* TiFeSb (space group P6₃mc): HSE06 (remark: doubtful) calculated bandgap 0.00 eV
* CaAl2ZrO6 (space group R32): PBEsol E_form -3.15 eV atom⁻¹
* Co₄ZnSi₃ (space group R3), -2.4% biaxial strain in the (0001) plane: r²SCAN cell length a 6.080 Å, unit-cell parameter c 7.986 Å, density ρ 7.510 g cm⁻³, mean nearest-neighbour distance 2.254 Å, minimum first-shell distance around Zn 2.390 Å, maximum distance from Zn to its first-shell neighbors 2.708 Å
* PdSBr (space group C2/m): CAM-B3LYP calculated bandgap 4.64 eV
* LaFeIrSn₂ (space group I4̄m2): PBEsol+DMFT (remark: not the ground state) calculated bandgap 0.00 eV
* TiInSn (space group Cmcm): PBEsol E_form -0.22 eV atom⁻¹
* Sc₃Te₂S₂ (space group C2/m): MACE-MPA-0 (machine-learned potential) mean atomic volume 25.2 Å3/atom
* Y₂CoMnCSi₂ (space group Cm), -1% uniaxial strain along [001]: r²SCAN mean atomic volume 15.4 Å3/atom